| Formula | Space group | Case | Method | Result | expt. |
|---|---|---|---|---|---|
| In2SbTe | P4/mmm | - | PBEsol | D_calc 7.042 g/cm3; mean NN distance 3.029 Å; cell length a 4.318 Å; unit-cell parameter c 6.058 Å; In-site bond length averaged over the 6 nearest neighbours 3.045 Å | - |
| SnGeO4 | I41md | - | r²SCAN | frequency of the highest optical mode at Γ in the computed cell 831.3 1/cm; ΔE_mix vs. P42/mnm GeO2 and P42/mnm SnO2 49.89 meV/atom | - |
| VPbO2 | R-3m | -2% uniaxial strain along [11-20] | PBEsol+DMFT | theoretical bandgap 0.00 eV | - |
| Ti6O | P-31m | uniaxial strain ∥ [11-20]: -1% | PBEsol | lowest ω_opt(Γ) (< 0 if imaginary) 143.3 1/cm | - |
| Mo4SnPN2 | P-6m2 | - | PBEsol | elastic stiffness constant C33 309.6 GPa; elastic stiffness constant C44 71.38 GPa; ν_H 0.355; polycrystalline longitudinal elastic wave velocity v_l 5.828 km/s; shear sound speed (polycrystalline) 2.765 km/s; Debye temperature (elastic) 387.4 K | - |
| Ca2Au | Cmce | - | HSE06 | E_f -0.45 eV atom⁻¹ | - |
| Na2BF5 | I41/amd | - | r²SCAN | ε_s 3.9 | - |
| L12 MnNi3 | Pm-3m | +1.6% biaxial strain in the (001) plane | PBEsol | total magnetic moment per atom 1.16 Bohr magnetons per atom | unstrained Ni0.75Mn0.25 (Pm-3m): saturation moment per atom = 1.02 μB (atomically ordered) |